Compound, Symmetry, System, Functional, Atomic volume [Å³/atom]
Al3GaInSb5, "Cm, #8", -0.8% isotropic strain within the (001) plane, PET-OMat-S+D3(BJ) (machine-learned potential), 30